We ran GGA-PBEsol on AuBi3Ni in P2_1/m, No. 11 and found that its formation energy is -0.1 eV/atom.

We ran r²SCAN on the cubic Laves phase HfNi2(3 1 1) surface (NSP calculation) and found that its surface energy is 2.3 J/m2.